Computed values

cubic C (Fd-3m), Va_C-Va_C pair, minimum-energy configuration at every charge state by DD-r2SCAN (remark: the spin is unsure) => acceptor ionization energy (0/−) 2.47 eV, rate of change with pressure of ET − EV for the (0/-1) level -2 meV/GPa, pressure coefficient of the (0/-1) transition level relative to the conduction band, as depth below the CBM 7 meV/GPa